First-principles data

r2SCAN+rVV10//rev-vdW-DF2 predicts that the reaction of adsorbed Al(CH<sub>3</sub>) with adsorbed H to form adsorbed Al and adsorbed CH<sub>4</sub> on Mo(110) (remark: the same calculation in rev-vdW-DF2 missed its lab check; only an estimate, as no saddle converged) has an activation barrier from the separately adsorbed reactants of 1.38 eV.
r2SCAN+rVV10//rev-vdW-DF2 gives the step in which adsorbed AlI<sub>3</sub> and adsorbed CuI react to give adsorbed AlI<sub>4</sub> and adsorbed Cu on Al-terminated θ-CuAl<sub>2</sub>(001) (remark: the same calculation in rev-vdW-DF2 missed its lab check; further bonds break past the saddle) an activation barrier from the separately adsorbed reactants of 1.17 eV.
rev-vdW-DF2 gives the formation of Al(N(CH3)2)2I* and TiI3* from Al(N(CH3)2)2* and TiI4* on the Al termination of Al3Ti(110) (remark: this method missed its lab check; the saddle is only one stage's, and another may be higher; DFT didn't follow the whole path) an activation barrier from the separately adsorbed reactants of 0.18 eV.
rev-vdW-DF2 gives CH<sub>2</sub>CHC(C)O* + O* → CHCHC(C)O* + OH* on Ru(10-15) (remark: this method missed its lab check) an activation barrier from the separately adsorbed reactants of 1.77 eV.
rev-vdW-DF2 gives the RuF5* + AlH2* → RuF4* + AlH2F* step on the (100) surface of RuAl with Al termination (remark: this method missed its lab check) an activation barrier from the separately adsorbed reactants of 0.91 eV.
rev-vdW-DF2 predicts that CCHCHCHC* + O* → CCHCHCC* + OH* on Ir(211) (remark: this method missed its lab check) has an activation barrier from the separately adsorbed reactants of 1.89 eV.
optB88-vdW//rev-vdW-DF2 gives CH<sub>3</sub>N(C)CHCN(CH)CH<sub>3</sub>* + O* → CH<sub>3</sub>N(C)CHCN(C)CH<sub>3</sub>* + OH* on Co(0001) (remark: the same calculation in rev-vdW-DF2 missed its lab check) an activation barrier from the separately adsorbed reactants of 1.09 eV.
optB88-vdW//rev-vdW-DF2 predicts that the reaction hfac* + N2H4* → Hhfac* + NH2NH* on Rh(111) (Hhfac: hexafluoroacetylacetone (enol), hfac: hexafluoroacetylacetonate) (remark: the same calculation in rev-vdW-DF2 missed its lab check; the saddle has no imaginary mode on a rigid slab; a lower minimum lies just before the saddle; the top lies below the separated reactants or products) has an activation barrier from the separately adsorbed reactants of -0.13 eV.